{"compound": "layered perovskite Sr2RuO4", "method": "revPBE", "compressional wave velocity v_p [km s⁻¹]": 6.00, "transverse elastic wave velocity [km s⁻¹]": 3.32, "Debye temperature [K]": 454, "measured": "Debye temperature 417 K (polycrystal, calorimetric, low-temperature limit, fit 4-12 K, relaxation calorimetry)"}